[r2SCAN on HSE06 geometries] beta-trisilicon tetranitride, O(N)–Ge(Si) center, charge 0, spin 1/2, on the N site with 3 Si at a mean 1.73 Å, about Cs symmetry, nucleus: N with 2 Si at 1.72 Å and 1 Ge at 1.86 Å, 1.86 Å from the atom with the most spin, mean of 2 alike (remark: this charge is never the stable one; in a test radical the isotropic part was over 25% off the all-electron value): isotropic ¹⁴N hfcc = 15.8 MHz, ¹⁴N anisotropic hyperfine constant b (A∥ = a + 2b) = 4.61 MHz
[transition-state theory on RPBE//r2SCAN+rVV10] SiO2(101) surface in the α-cristobalite phase with a silanol number of 4.9 OH/nm² (single silanols), etch step (*O)TiF3 + HF(g) → *OH + TiF4(g) (HF breaking the last Ti-O back bond; once the site has reacted with 2 HF; Ti in place of the reacting Si atom; the site also has a dative bond to *OH), 1.63 nm² surface cell (remark: r2SCAN+rVV10 missed its lab check on barriers; a higher saddle may lie on the way; the products lie above the transition state): log10 reaction rate (s⁻¹ per free site, from gas, 1 Torr, 25 °C) = -11.9, log10 reaction rate (s⁻¹ per free site, from gas, 1 Torr, 250 °C) = -6.0, log10 reaction rate (s⁻¹ per free site, from gas, 1 Torr, 600 °C) = -2.8, log10(k/s⁻¹) for barrier crossing from the adsorbed state at 25 °C = -5.9, log10(k/s⁻¹) for barrier crossing from the adsorbed state at 250 °C = 1.7
[PBEsol + Landauer transport] Ru(0001)/S/Ru(0001) sandwich (hcp Ru, 12.3 S atoms per nm²), from bottom to top, no twist between close-packed directions (remark: the same calculation in r2SCAN missed its lab check on sharp joins of pure metals; an idealized interface): RA = 0.837 fΩ m², mean electron reflection probability = 58.6 %, Landauer conductance divided by cross-sectional area = 0.6999 ×10¹⁵ S/m²
[DD-RSH-CAM] zirconium(IV) oxide (Pca21), P(O) center, Wyckoff 4a site, coordinated by 3 Zr and 1 O, mean neighbour distance 2.23 Å: nearest-neighbour distance dNN of P (neighbour: O), charge +5 = 1.56 Å, off-center distance of the P dopant, charge state +5 = 1.17 Å, nearest-neighbour distance dNN of P (neighbour: O), charge +3 = 1.62 Å, off-center distance of the P dopant, charge state +3 = 1.18 Å, nearest-neighbour distance dNN of P (neighbour: O), charge +1 = 1.70 Å, off-center distance of the P dopant, charge state +1 = 0.79 Å
[HSE06 on r2SCAN+rVV10 geometries] freestanding HfO2 membrane with (110) faces and 8 cation layers, derived from the monoclinic P21/c polymorph, under -1.5% biaxial strain, clean surfaces (remark: not checked against measurements; the k-mesh can miss a band edge): ionization energy averaged over both surfaces = 6.70 eV, electron affinity referenced to the mean vacuum level of the two surfaces = 1.53 eV, calculated bandgap energy (counting any surface states) = 5.17 eV
[PW6B95-D3(BJ)//ωB97X-D3(BJ)] gas-phase ligand exchange Ru(CH3)Cp(CO)2 + AlH3 → RuH(CH3)(CO)2 + AlH2Cp (remark: not checked against measurements): relative enthalpy ΔH of the singlet TS in step 1 of 2 at 298 K (separated reactants as zero) = 36.7 kJ/mol
[r2SCAN on r2SCAN+rVV10 geometries] bare amorphous InGaZnO4, surface Zn atom (bonded to 3 O, and to N of the adsorbate; 1.5 Å below the adsorbate-free surface's top heavy atom) beside intact adsorbed Hf(NMe2)4, coverage 0.86 per nm² (remark: one small patch, and a learned potential made the glass; partly dissociated, with a bond stretched by over 18%): Bader charge on Zn in the ground state = 1.23 e, Bader charge on Zn in the core-hole state, including the charge of the hole = 1.80 e
[a mean-field microkinetic model on rev-vdW-DF2 (worse than guessing on published processes)] ABC-type thermal ALD of Ni2Si (A = Ni(PF3)4, B = SiCl4, C = H2) on the Ni-terminated δ-Ni2Si(100) surface in the b < a < c cell setting, doses: 10 Pa for 2 s then 100 Pa for 10 s then 100 Pa for 10 s, with 5 s purges (remark: this model missed its lab check; growth from the precursor alone may be false; rests on which adsorbates are assumed to crowd each other; the precursor may go on decomposing, so the real window may end far lower; near this end, growth that counts as self-limited may still rise with the dose): lower limit of the ALD temperature window (scanned from 50 to 400 °C) = 125 °C, upper bound of the ALD temperature window, 50–400 °C scan = 125 °C
[optB88-vdW//rev-vdW-DF2] SiH3CH3 adsorbed on Si-terminated ZrSi2(021) (axes c < a < b) (remark: the same calculation in rev-vdW-DF2 missed its lab check): adsorption energy ΔE_ads (exothermic negative) = -0.50 eV, formation energy w.r.t. CH4(g) + SiH4(g) + H2(g) = -0.26 eV
[transition-state theory on ωB97M-V//r2SCAN+rVV10] amorphous Al2O3 with 7.2×10¹⁴ OH/cm², reaction [C5H7O2]* + Mo(cht)(CO)3 → [C5H7O2]Mo(cht)(CO)2* + CO (Mo(cht)(CO)3 = tricarbonyl(cycloheptatriene)molybdenum) at a full inhibitor layer of acetylacetone (enol) (bound by Hacac + OH* → C5H7O2* + H2O; 3.6 per nm²), less one molecule per cell,, 10 Pa gas pressure, 1.11 nm² cell (remark: not checked against measurements; a lower path may exist; from a constrained structure, not a true saddle; one patch of a glass that a learned potential made; the slab has a lower form; the top may be a constrained point on the way into the layer; with estimated vibrations): log10(k/s⁻¹) from the adsorbed state at 250 °C = -16.4
[transition-state theory on HSE06-D3(BJ)//r2SCAN+rVV10] clean Si(001)-2×1 having a lone tin atom in the subsurface position just under the site, reaction PH3(g) → PH2* + H* (dissociative adsorption) at the two atoms of one dimer (bare Si and bare Si), 2.36 nm² surface cell (remark: r2SCAN+rVV10 missed its lab check on barriers): base-10 logarithm of the per-site rate (s⁻¹, per free site) of barrier crossing from the gas at 1 Torr and 1000 °C = 4.5
[r2SCAN meta-GGA] S-decorated Σ9 [1-10] (221) symmetrical tilt GB in CsCl-type RuAl (S on Ru sites), 3.75 solutes per nm² of boundary (remark: the solute changed the boundary's structure): nearest-neighbour S–Ru spacing (minimum) = 2.36 Å, nearest-neighbour S–Al spacing (minimum) = 2.39 Å, net atomic charge of the S solute from Bader analysis = -1.13 e, GB expansion along the plane normal, referenced to the clean GB = 0.19 Å
[r2SCAN-D4//ωB97X-D3(BJ)] gaseous Si2Cl6, name: hexachlorodisilane (HCDS) (remark: not checked against measurements): EA (adiabatic) = 1.38 eV, negative-ion vertical detachment energy = 2.78 eV
[r2SCAN+rVV10//rev-vdW-DF2] fragmentation of CNH* into surface-bound NH and C on the silicon/titanium-terminated (131) plane of C54 TiSi2 (unit cell with a < b < c) (remark: not checked against measurements; the surface itself rearranges): energy of reaction with all species adsorbed separately = -0.95 eV
[rev-vdW-DF2] N substituting for one Si atom in the top layer of Si/Ti-terminated Ti5Si3(0001) (remark: this method missed its lab check on pure metals): substitution energy E_sub with NH3 gas minus 3/2 H2 as the N reservoir and solid Si as the Si reservoir = -0.70 eV, E_seg (vs. equivalent site 5.1 Å deep, negative when this site is preferred) = -2.34 eV
[r2SCAN+rVV10] C (P63/mmc), graphitic structure, in shear on (0001) along [2-1-10], other stresses relaxed (remark: so low a stress is rough, and there may be a later peak): true shear stress at a shear strain of 10.9% = 0.29 GPa, true shear stress at a shear strain of 11.4% = 0.22 GPa, true shear stress at a shear strain of 12.2% = 0.22 GPa, true shear stress at a shear strain of 14% = 0.19 GPa, true shear stress at a shear strain of 17.5% = 0.07 GPa
[ωB97M-V without VV10//ωB97X-D3(BJ)] gaseous BiF5, name: bismuth pentafluoride (remark: not checked against measurements): static isotropic electronic polarizability α_iso = 6.64 Å^3
[DFT (PBEsol)] homoepitaxial Hf adatom on Hf(0001): shortest interatomic distance to Hf at the equilibrium adsorption site (lowest in energy) = 2.76 Å, vertical distance above the outermost atom of the clean surface, at the minimum-energy site = 2.12 Å, absolute Hirshfeld spin moment of the adatom at its most stable site = 0.00 μB
[ωB97X-D3(BJ)] gas-phase silylation WH2Cp2 + Si2H6 → WH(SiH3)Cp2 + SiH4: new W–Si bond length in the first product = 2.52 Å, W-Si Mayer BO (bond formed, product 1) = 0.95, Hirshfeld charge of W in the first product = 0.15 e, Si-H distance (new bond, second product) = 1.48 Å, Si-H Mayer BO (bond formed, product 2) = 0.96, q(Si) (Hirshfeld, second product) = 0.29 e
[PBEsol ΔSCF on r2SCAN geometries] W(110)–monoclinic HfO2(010)–W(110) junction with O added at an areal density of 5.6 nm⁻², O atom (bonded to 1 Hf at 2.01 Å and 2 W at 2.02 to 2.09 Å; 2.6 Å from the defect's centre; 1.6 Å into the monoclinic HfO2(010) from the electrode's outer plane) at interstitial N (1.7 Å into the monoclinic HfO2(010) from the electrode's outer plane) in a stack (remark: atoms' shifts narrowly missed their lab check; one small model of the interface; atoms move off their sites): O 1s BE shift vs. the same atom without the defect = -0.50 eV, initial-state component of the O 1s CLS vs. the same atom in the defect-free cell = -0.21 eV, final-state (screening) contribution to the O 1s binding energy shift relative to the same atom in the defect-free structure = -0.29 eV
[r2SCAN+rVV10] clean Ge(001)-2×1, reaction BCl3(g) → BCl2* + Cl* (dissociative adsorption; the two halves go to neighbouring atoms of two dimers in one row) at whichever two nearby dimer atoms give the lowest path (bare Ge and bare Ge), 2.56 nm² cell: ZPE(adsorbed state before reaction) − ZPE(separated reactants) = -0.01 eV, ZPE correction to the reaction energy, separated reactants → product = 0.02 eV
[LC-ωPBE-D3(BJ)/SMD//B3LYP-D4 with no outer waters] the aqueous conversion of [Ni(C7H5N2)(H2O)5]⁺ (octahedral, triplet, ligand bound by 1 ring N) to [Ni(C7H6N2)(OH)(H2O)3]⁺ (square pyramidal, triplet, ligand bound by 1 ring N, protonated at ring N), balanced by liquid water; ligand, in any protonation state: benzimidazole (remark: not checked against measurements): Gibbs energy change under standard-state conditions at 25 °C = 3.7 kJ/mol
[LC-ωPBE-D3(BJ)/SMD//B3LYP-D4 with no outer waters] aqueous equilibrium [Pb(H2O)6]²⁺ + C2H4O7P2⁴⁻ ⇌ [Pb(C2H4O7P2)(H2O)]²⁻ + 5 H2O, ligand, in any protonation state: 1-hydroxyethane-1,1-diphosphonate (remark: the same calculation in ωB97M-V/SMD missed its lab check; the method's mean absolute error on like measurements is 8.8 log units): base-10 logarithm of the binding constant K at 25 °C = 35.6
[transition-state theory with Eckart tunneling on ωB97M-V//ωB97X-D3(BJ)] gas-phase ligand exchange Ni(CH2CHCH2)Cp + Zn(C2H5)2 → Ni(C2H5)Cp + Zn(CH2CHCH2)(C2H5) (remark: not checked against measurements): log10 per-collision reaction probability (HPL, 100 °C) = -12.3, log10 per-collision reaction probability (HPL, 200 °C) = -9.6, log10 per-collision reaction probability (HPL, 300 °C) = -8.4, log10 per-collision reaction probability (HPL, 400 °C) = -8.0